AuPd2Pt (P4/mmm) / WC / density of states within about 0.2 eV of the Fermi level: 1.531 states/eV per atom / mean Fermi velocity: 2.655 10⁵ m/s
FeLaSi (P4/nmm), (100)-plane biaxial strain: +3% / HSE06 / density of states within about 0.2 eV of the Fermi level: 0.738 states/eV per atom / energy relative to the unstrained cell: 12.44 meV/atom / mean in-plane stress, positive in tension: 3.177 GPa
NiCoPt (P3m1) / r2SCAN / density of states within about 0.2 eV of the Fermi level: 0.981 states/eV per atom / spin polarisation near the Fermi level: -66.08 % / shear modulus (Hill average): 70.55 GPa / Young's modulus (Hill average): 191.9 GPa / elastic constant C11: 393.0 GPa / elastic constant C12: 191.7 GPa
Al5Ni3Pt2 (P2/m), uniaxially strained by +2.4% along [001] / mBEEF / density of states within about 0.2 eV of the Fermi level: 0.343 states/eV per atom